Computed values

crystal; case; functional; remark; Cu 2p3/2 core-level binding energy (CLBE, Fermi-level reference, aligned to one measured peak) [eV]; Cu 2p3/2 core-level shift with respect to the substrate line [eV]
bare Cu(111); "surface Cu atom (bonded to 9 Cu, and to Al of the adsorbate; 0.1 Å below the adsorbate-free surface's top heavy atom) beside intact adsorbed AlCl3, coverage 1.14 per nm²"; PBEsol ΔSCF on r²SCAN+rVV10 geometries; its lab check passed, but had no case like this; 932.96; 0.15